Formula & Space group & System & Theory & Result \\
\hline
PdNi3GeSi & Pmma & at 6 GPa & PBE & density of states within about 0.4 eV of the Fermi energy 0.557 states/eV per atom \\
WNbGe2Si2 & Amm2 & - & LDA & density of states within about 0.4 eV of the Fermi energy 0.288 states/eV per atom \\
TaW$_3$Mo$_2$N$_6$ & P3m1, No. 156 & ε$_{biax}$ = -1.6% in the (0001) plane & r²SCAN & density of states within about 0.4 eV of the Fermi energy 0.471 states/eV per atom; energy difference ΔE with respect to the unstrained lattice 11.91 meV per atom; average in-plane normal stress (+ tensile, − compressive) -11.74 GPa \\
Hf$_2$NbTi$_3$C$_6$ & C2/m, No. 12 & ε$_{biax}$ = -3.6% in the (001) plane & PBEsol & density of states within about 0.4 eV of the Fermi energy 0.212 states/eV per atom \\